| Crystal | Space group | Case | Functional | Remark | Result |
|---|---|---|---|---|---|
| tetragonal Ti2GeSiO8 | No. 82 | - | SevenNet-0 (machine-learned potential) | - | lowest optical phonon at the zone centre (negative if imaginary) 103.3 cm⁻¹ |
| ZnCdVN3 | Cm | - | HSE06 | - | onset of strong absorption (10 per μm) 3.052 eV; reflectance at 589 nm 24.39 %; refractive index at 589 nm 2.952; extinction coefficient at 589 nm 0.000; refractive index at 193 nm 2.132; extinction coefficient at 193 nm 1.873 |
| rhombohedral Ru2Co4Ni | No. 160 | - | PBEsol | - | formation energy 0.16 eV/atom |
| Sr2Zn2GeSn | P-6m2 | - | r2SCAN | - | density of states within about 0.2 eV of the Fermi level 0.214 states/eV per atom; shear modulus (Hill average) 35.29 GPa; Young's modulus (Hill average) 84.55 GPa; elastic constant C11 116.7 GPa; elastic constant C12 25.23 GPa; elastic constant C13 23.84 GPa |
| MgAl2HfO6 | R3 | - | r2SCAN | - | elastic constant C33 298.8 GPa; elastic constant C44 108.2 GPa; Poisson's ratio (Hill average) 0.263; longitudinal speed of sound in a polycrystal 7.592 km/s; transverse speed of sound in a polycrystal 4.308 km/s; elastic Debye temperature 669.5 K |
| tetragonal W4Al3 | No. 139 | - | PET-OMAD-S (machine-learned potential) | - | volume 15.2 Å³/atom |
| trigonal CsKNaP | No. 164 | - | PBEsol | - | electron effective mass 0.15 m_e |
| hexagonal HfSSe | No. 186 | - | TASK | - | electron effective mass 0.63 m_e |
| cubic KTaO3 | - | +2% equibiaxial strain in (110) | PBEsol | doubtful | hole mass (harmonic mean over directions) 1.482 m_e |
| rhombohedral CsInS2 | No. 166 | - | WC | doubtful: it includes the strain energy of another functional's geometry | formation energy -1.05 eV/atom |
| trigonal Nb2MoReSe8 | No. 156 | - | vdW-DF3-opt2 | - | density of states within about 0.4 eV of the Fermi level 0.540 states/eV per atom |
| tetragonal Ti2IrPtNi2Ga2 | No. 115 | - | PBEsol | - | volume 13.6 Å³/atom |
| tetragonal PbCdF4 | No. 123 | under 5 GPa | mBEEF | - | hole mass (harmonic mean over directions) 2.354 m_e |
| tetragonal BeCN2 | No. 122 | - | evGW0@PBEsol | - | calculated band gap 7.04 eV |
| orthorhombic Pb2ZnTe3 | No. 71 | - | PBEsol | - | lowest optical phonon at the zone centre (negative if imaginary) -90.67 cm⁻¹ |
| rhombohedral NiGe3S2Te2 | No. 166 | - | MACE-MPA-0 (machine-learned potential) | without LO-TO splitting | highest zone-center phonon 215 cm-1 |